formula; symmetry; case; theory; remark; result
Sc2PtCuAl4; Amm2; -; PET-MAD-S 1.6 (machine-learned potential); -; heat of formation -0.8 eV per atom
HgSnBi2; I-42d; -; PET-OMAD-S (machine-learned potential); -; ω_max(Γ) of the simulation cell 140.8 cm^-1
VSnS2Se2; P-3m1; -; OFR2; doubtful: it includes the strain energy of another functional's geometry; heat of formation -0.6 eV per atom
Hg1 S4 Sb2; C2/m; -; GGA-PBEsol; doubtful; reciprocal of the direction-averaged inverse hole effective mass 0.513 m0
Sb2ScAlO6; R3m; -; revPBE0; -; computed minimum direct band gap 5.238 eV
C1 Nb2 Sb1; R-3m; -; PET-OMat-S (machine-learned potential); -; "C44 39.89 GPa; Poisson's ratio (Voigt–Reuss–Hill average) 0.351; polycrystalline longitudinal elastic wave velocity vl 5.263 km s⁻¹; aggregate shear-wave velocity VS 2.523 km s⁻¹; θD from elastic constants 333.4 K"
ordered CdSe0.2Te0.8; R3m; -; r2SCAN meta-GGA; -; reciprocal of the direction-averaged inverse hole effective mass 0.218 m0
Fe1 Zn2; Cmcm; -; DFT-LDA; -; "density of states N(E) averaged over approximately EF ± 0.2 eV 0.446 states/eV per atom; DOS spin polarization near EF -23.33 %; largest on-site spin moment 2.203 Bohr magnetons"
Na2 Rb1 S3 Sb1 Se1; Cm; -; HSE06 hybrid DFT; -; computed minimum direct band gap 3.155 eV
Se3 V2; R-3c; -; r2SCAN meta-GGA; "not the ground state; doubtful"; lowest Γ-point phonon frequency excluding acoustic modes (imaginary reported as negative) 90.41 cm^-1
Br3 Cl1 Hg1 Na2; Cm; -; r2SCAN meta-GGA; -; "theoretical density 4.141 g/cc; avg. NN distance rNN 2.717 Å; unit-cell parameter b 4.165 Å; mean bond length between the Na site and its 7 nearest neighbours 3.178 Å"
F2 Fe2 O1 Pb2 S2; I4/mmm; under biaxial strain of -3% in the (001) plane, other dimensions fixed; HSE06 hybrid DFT; doubtful; computed bandgap energy 1.2 eV
C1 Mg2 N1 Ti4; P-3m1; -; rev-vdW-DF2; -; density of states N(E) averaged over approximately EF ± 0.2 eV 0.700 states/eV per atom
As2 Rb4 Zn1; R-3m; -; DFT-LDA; -; mean atomic volume 37 Å³/atom
Zr3CuAu2Ga3Sn3; P-1; -3% biaxial strain in the (010) plane, other dimensions held; r2SCAN meta-GGA; -; "density of states N(E) averaged over approximately EF ± 0.4 eV 0.358 states/eV per atom; E_strained − E_unstrained 29.78 meV/atom; half-trace of the in-plane stress tensor (compression negative) -9.245 GPa"
platinum pernitride; Pa-3; -; rSCAN; doubtful: it includes the strain energy of another functional's geometry; heat of formation 0.3 eV per atom
Pd1 Pt1 Sc1 Zn1; I-4m2; -; SCAN+rVV10; -; heat of formation -1.0 eV per atom
FeAu7; Fm-3m; -; r2SCAN meta-GGA; not the ground state; "theoretical density 17.41 g/cc; avg. NN distance rNN 2.892 Å; lattice parameter a 8.180 Å; mean bond length between the Au site and its 12 nearest neighbours 2.892 Å"
AuSnSb; P3m1; -; GGA-PBEsol; -; lowest Γ-point phonon frequency excluding acoustic modes (imaginary reported as negative) 93.57 cm^-1
As1 Ge1 Na1; P3m1; -; HSE06 hybrid DFT; -; computed minimum direct band gap 1.281 eV
Ba1 I1 O6 Rb1 Sr1; R3; -; r2SCAN meta-GGA; -; mean atomic volume 18 Å³/atom
Ag1 Au1 Ni10; C2/m; -; EAM (force field); -; "Voigt–Reuss–Hill shear modulus 56.79 GPa; modulus of elasticity (Hill average) 150.4 GPa; ω_max(Γ) of the simulation cell 285.8 cm^-1; ΔH_mix relative to AuNi5 (Cmmm) and AgNi5 (Cmmm) -1.161 meV/atom; Poisson's ratio (Voigt–Reuss–Hill average) 0.325; polycrystalline longitudinal elastic wave velocity vl 4.606 km s⁻¹"
Be1 F1 H1; I2_12_12_1; under biaxial strain of -3% in the (100) plane, other dimensions fixed; PET-MAD-S 1.6 (machine-learned potential); -; "E_strained − E_unstrained 4.133 meV/atom; half-trace of the in-plane stress tensor (compression negative) -2.205 GPa"
Ca1 Cu2 Sc1 Si2; P-3m1; in the unit cell of CaScCu2Ge2; r²SCAN+SOC; -; density of states N(E) averaged over approximately EF ± 0.2 eV 0.377 states/eV per atom